Calculated properties

TM run on VTa2TiN4 (P3m1) (remark: doubtful: it includes the strain energy of another functional's geometry) finished: enthalpy of formation = -1.23 eV/atom
r²SCAN-L run on Co4Ni3Ag (P-4m2) (remark: doubtful: it includes the strain energy of another functional's geometry) finished: enthalpy of formation = 0.15 eV/atom
r²SCAN+SOC run on Ti3Au3Zn3Al2Ga (P-1), P-1 ordered phase, 44% dissimilar pairs (remark: doubtful: it includes the strain energy of another functional's geometry) finished: enthalpy of formation = -0.42 eV/atom
DFT-r2SCAN run on ZrGeO4 (Cmmm) finished: enthalpy of formation = -2.71 eV/atom
SOGGA11 run on Hf2SiNi4Ge4 (Immm) (remark: doubtful: it includes the strain energy of another functional's geometry) finished: enthalpy of formation = -0.44 eV/atom
DFT-PBEsol run on CaMn2C2 (Fddd), spins ferromagnetic finished: enthalpy of formation = -0.17 eV/atom
r²SCAN+D3(BJ) run on WTi2S4Se2 (P-6m2) finished: enthalpy of formation = -1.14 eV/atom
PET-OMAD-S (machine-learned potential) run on Ba2GeSe4 (P21/m) finished: enthalpy of formation = -1.35 eV/atom
DFT-r2SCAN run on Ti6O (P-31m) finished: enthalpy of formation = -0.89 eV/atom
DFT (LDA) run on Ag7Au (C2/m) (remark: doubtful: it includes the strain energy of another functional's geometry) finished: enthalpy of formation = 0.01 eV/atom
DFT-r2SCAN run on NaF2H (R-3m) finished: enthalpy of formation = -2.41 eV/atom [experiment: formation enthalpy = -906 kJ/mol (298 K)]
DFT-HSE06 run on Hf3TaBi2As2 (P3m1) finished: enthalpy of formation = -0.55 eV/atom
DFT-r2SCAN run on CuSeO3 (P21/m) (remark: doubtful: it includes the strain energy of another functional's geometry) finished: enthalpy of formation = -0.47 eV/atom [experiment: CuSeO3 (orthorhombic, Pbca): formation enthalpy = -431.5 kJ/mol (298 K)]
DFT-PBEsol run on LuCdSn2 (P4/nmm) finished: enthalpy of formation = -0.43 eV/atom
DFT-r2SCAN run on VHf2NbO8 (Cmm2) finished: enthalpy of formation = -3.35 eV/atom
WC run on Hf3NbC2Si2 (P-6m2) (remark: doubtful: it includes the strain energy of another functional's geometry) finished: enthalpy of formation = -0.80 eV/atom
DFT-PBEsol run on Al8Te3Se (Amm2) finished: enthalpy of formation = -0.01 eV/atom
DFT-r2SCAN run on TaNbO4 (R3m) (remark: doubtful: it includes the strain energy of another functional's geometry) finished: enthalpy of formation = -2.44 eV/atom
SevenNet-l3i5 (machine-learned potential) run on Ca2OSe (P4/nmm) finished: enthalpy of formation = -2.42 eV/atom
SG4 run on Mg2SnSe4 (I-42m) finished: enthalpy of formation = -0.76 eV/atom
MACE-MPA-0+D3(BJ) (machine-learned potential) run on AuH4WNTe4 (I-4) finished: enthalpy of formation = -0.14 eV/atom
DFT-HSE06 run on Au3TeO3F3 (R3) finished: enthalpy of formation = -0.54 eV/atom
PET-MAD-S 1.6 (machine-learned potential) run on LiGe2P3 (Cc) finished: enthalpy of formation = -0.22 eV/atom
MS2 run on Pb2CuWO6 (C2/m) (remark: doubtful: it includes the strain energy of another functional's geometry) finished: enthalpy of formation = -1.51 eV/atom
AM05 run on ScTi3Bi2P2 (P-3m1), P3m1 ordered phase, 2% dissimilar pairs (remark: doubtful: it includes the strain energy of another functional's geometry) finished: enthalpy of formation = -0.88 eV/atom
DFT-PBEsol run on EuMg2 (P6/mmm) finished: enthalpy of formation = -0.09 eV/atom
DFT-PBEsol run on Ba3Sb2Si2 (Immm) finished: enthalpy of formation = -0.61 eV/atom
RPA@PBEsol run on Ni3Co4Ga (P4/mmm) (remark: doubtful: it includes the strain energy of another functional's geometry) finished: enthalpy of formation = -0.08 eV/atom
DFT (LDA) run on Sn6GeSi5 (P3m1) (remark: doubtful: it includes the strain energy of another functional's geometry) finished: enthalpy of formation = 0.15 eV/atom
DFT-PBEsol run on CdAlInS2Te2 (C2) finished: enthalpy of formation = -0.56 eV/atom
DFT-HSE06 run on HfZrVTe6 (Cm) (remark: doubtful: it includes the strain energy of another functional's geometry) finished: enthalpy of formation = -0.87 eV/atom
r²SCAN-L run on ZrTa2SiC4 (R3m) (remark: doubtful: it includes the strain energy of another functional's geometry) finished: enthalpy of formation = -0.35 eV/atom